Simulation summary

* monoclinic HfO2 (P21/c), Si on Hf's site next to Si on Hf's site, charge -1, spin 1/2, about C1 symmetry, nucleus: Hf with 7 O at 2.04 to 2.23 Å, 3.46 Å from the atom with the most spin: DD-PBE0 on HSE06 geometries (remark: this charge is never the stable one) Voronoi spin population of the atom 0.008 electrons
* 3C-SiC (F-43m), P on Si's site next to a vacancy of C, 3C polytype, charge 0, spin 1/2, about Cs symmetry, nucleus: Si with 4 C at 1.87 to 1.89 Å, 3.03 Å from the atom with the most spin: r²SCAN on HSE06 geometries Voronoi spin population of the atom 0.020 electrons